Computed values

Formula & Space group & System & Method & Result & observed \\
\hline
monoclinic B2 F8 Ta1 & C2/m & - & r2SCAN+rVV10 & lowest zone-center optical phonon frequency (negative if imaginary) 55.62 cm^-1 & - \\
ZrCuAg2 & I4/mmm & - & BEEF-vdW & lowest zone-center optical phonon frequency (negative if imaginary) 110.5 cm^-1 & - \\
trigonal Cd1 Cl6 K1 Tl1 & P312 & - & r2SCAN & lowest zone-center optical phonon frequency (negative if imaginary) 47.68 cm^-1 & - \\
chalcopyrite ZnSiN₂ & - & - & PBEsol & lowest zone-center optical phonon frequency (negative if imaginary) 178.8 cm^-1; one-third of the trace of the high-frequency dielectric tensor 5.264; static refractive index n(0) averaged over directions 2.294; Δn (ne − no) -0.033 & ZnSiN2 (Pna21): refractive index = 2.179 (film, at 676.4 nm, in the basal plane, TE min guided mode, assumed to be n_x) \\
tetragonal Au1 O4 Sr2 & I4/mmm & - & LDA & lowest zone-center optical phonon frequency (negative if imaginary) 66.42 cm^-1 & - \\
tetragonal Cu2 Ga1 In1 & P4/mmm & - & HSE06 & lowest zone-center optical phonon frequency (negative if imaginary) 76.37 cm^-1 & - \\
half-Heusler ZrRuTe & - & +2.4% uniaxial strain along [111], other dimensions held & PBEsol & lowest zone-center optical phonon frequency (negative if imaginary) 172.8 cm^-1 & - \\
tetragonal P1 Ru1 Sr1 & P4/nmm & -1.6% biaxial strain in the (001) plane & HSE06 & lowest zone-center optical phonon frequency (negative if imaginary) 83.11 cm^-1 & - \\
tetragonal Au2 Ca1 P4 & I4/mmm & - & PBEsol & lowest zone-center optical phonon frequency (negative if imaginary) -66.95 cm^-1 & - \\
trigonal Mo1 S1 Se3 Ti1 & P3m1 & - & HSE06+D3(BJ) & lowest zone-center optical phonon frequency (negative if imaginary) 34.00 cm^-1 & - \\
tetragonal Mn1 Sn1 Zn1 & P4/nmm & on the lattice of MgMnSn & PET-OMat-S (machine-learned potential) & lowest zone-center optical phonon frequency (negative if imaginary) 65.76 cm^-1 & - \\
tetragonal Ba1 In3 Mg1 & I4̄m2 & +1% biaxial strain in the (001) plane, other dimensions held & PBEsol & lowest zone-center optical phonon frequency (negative if imaginary) 43.84 cm^-1 & - \\